orthorhombic Cu2GeTe3 (010) on a monoclinic Zn2V2O7 (110) substrate by r2SCAN+rVV10 with HSE06 band edges (remark: this method failed a lab check: a barrier's change between two metals on one substrate) -> barrier height Φ_Bn 0.274 eV, barrier height Φ_Bp 3.18 eV
cubic TiN (100) on a monoclinic AlNbO4 (001) substrate by r2SCAN+rVV10 with HSE06 band edges (remark: this method failed a lab check: a barrier's change between two metals on one substrate) -> barrier height Φ_Bn 0.372 eV, barrier height Φ_Bp 4.74 eV